a free-standing (001) film of 6 cation layers cut from polar orthorhombic (Pca21) Hf0.5Zr0.5O2, polar axis c, Hf and Zr in alternate planes, with 1 × (O replaced by 2 Cl) on each face per 26 Å² cell, faces named by its polarization as cut | r²SCAN+rVV10 (remark: not checked against measurements; the film left that phase as it relaxed, and what it became depends on the search) | excess stress per face along the cell's 5.04 Å edge (positive if tensile) -8.15 N/m | magnitude of the shear excess stress per face along the cell's 5.04 Å edge 0.22 N/m